Simulation summary

Ba2LaAg3O7 in Pmmm; PET-OMat-S (machine-learned potential); lowest optical phonon at the zone centre (negative if imaginary): -108.3 cm⁻¹
cubic CaO6PbSnZr in F-43m, no. 216; SevenNet-0 (machine-learned potential); lowest optical phonon at the zone centre (negative if imaginary): -194.2 cm⁻¹
cubic Si in Ia-3, no. 206, -2% biaxial strain in the (001) plane; DFT-LDA; lowest optical phonon at the zone centre (negative if imaginary): 143.5 cm⁻¹
hexagonal AlO6ScY2 in P-6m2, no. 187; r2SCAN+rVV10; lowest optical phonon at the zone centre (negative if imaginary): 105.5 cm⁻¹
tetragonal Ge2SiSn in I-42d, no. 122, -2% biaxial strain in the (001) plane; GFN1-xTB (tight binding); lowest optical phonon at the zone centre (negative if imaginary): 36.32 cm⁻¹
cubic FeIr3 in Pm-3m, no. 221; DFT (PBEsol) (remark: not the ground state); lowest optical phonon at the zone centre (negative if imaginary): 96.57 cm⁻¹
rhombohedral Co3IrSi4 in R3, no. 146; PET-OMat-S (machine-learned potential); lowest optical phonon at the zone centre (negative if imaginary): 121.1 cm⁻¹
glaserite-type K3NaSe2O8 in P-3m1, +3% uniaxial strain along [1-100], other dimensions held; DFT (r2SCAN); lowest optical phonon at the zone centre (negative if imaginary): 30.40 cm⁻¹; mean electronic relative permittivity: 2.396; long-wavelength refractive index (mean over directions): 1.548
defect chalcopyrite HgGa2S4 in I-4; DFT (PBEsol); lowest optical phonon at the zone centre (negative if imaginary): 59.32 cm⁻¹; mean electronic relative permittivity: 6.908; long-wavelength refractive index (mean over directions): 2.628 [expt.: refractive index 2.6592 (at 549.5 nm, in the basal plane, 298 K)]
wurtzite MgO, +4.5% shear strain between [11-20] and [1-100]; DFT (PBEsol); lowest optical phonon at the zone centre (negative if imaginary): 185.4 cm⁻¹; mean electronic relative permittivity: 3.015; long-wavelength refractive index (mean over directions): 1.736 [expt.: unstrained MgO (Fm-3m): refractive index 1.737 (polycrystal, at 587.6 nm, hot-pressed); unstrained MgO (NaCl type, Fm-3m): electronic permittivity 2.95 (infrared reflectivity oscillator fit)]
rhombohedral CuGaO2 in R3m, no. 160; DFT (PBEsol); lowest optical phonon at the zone centre (negative if imaginary): 67.26 cm⁻¹
rhombohedral Cl4CsLa in R-3m, no. 166, at 3 GPa; SevenNet-0 (machine-learned potential); lowest optical phonon at the zone centre (negative if imaginary): 47.69 cm⁻¹
half-Heusler GeHfPt; AM05; lowest optical phonon at the zone centre (negative if imaginary): 170.5 cm⁻¹
orthorhombic AlAsInSb in Pmm2, no. 25, +1.2% biaxial strain in the (001) plane; DFT (PBE); lowest optical phonon at the zone centre (negative if imaginary): 58.74 cm⁻¹
Ag2CuBi in Pmm2; SevenNet-l3i5 (machine-learned potential); lowest optical phonon at the zone centre (negative if imaginary): 17.37 cm⁻¹
KLuS2 in R-3m, at 1 GPa; MACE-MPA-0 (machine-learned potential); lowest optical phonon at the zone centre (negative if imaginary): 97.41 cm⁻¹
tetragonal CuFPSn in P4/mmm, no. 123; DFT (PBEsol); lowest optical phonon at the zone centre (negative if imaginary): -76.08 cm⁻¹
SnCO4 in C2/m; SevenNet-0 (machine-learned potential); lowest optical phonon at the zone centre (negative if imaginary): -198.2 cm⁻¹
trigonal Cd2STe in P3m1, no. 156; PET-OMat-S (machine-learned potential); lowest optical phonon at the zone centre (negative if imaginary): 34.10 cm⁻¹
rutile (O2Ti), +1.5% biaxial strain in the (001) plane, other dimensions held; PET-OMat-S (machine-learned potential); lowest optical phonon at the zone centre (negative if imaginary): -164.0 cm⁻¹
SrPbF4 in P4/mmm; DFT (PBEsol); lowest optical phonon at the zone centre (negative if imaginary): 78.38 cm⁻¹; mean electronic relative permittivity: 2.827; long-wavelength refractive index (mean over directions): 1.681; birefringence (extraordinary less ordinary index): -0.030
tetragonal CuMo9NiPt in P4mm, no. 99; MACE-MPA-0 (machine-learned potential); lowest optical phonon at the zone centre (negative if imaginary): 67.11 cm⁻¹
rhombohedral Li2O6SnTe in R3, no. 146; MACE-MPA-0+D3(BJ) (machine-learned potential); lowest optical phonon at the zone centre (negative if imaginary): 180.9 cm⁻¹
cubic CdF8Zn3 in Pm-3m, no. 221; PBE+D3; lowest optical phonon at the zone centre (negative if imaginary): -208.9 cm⁻¹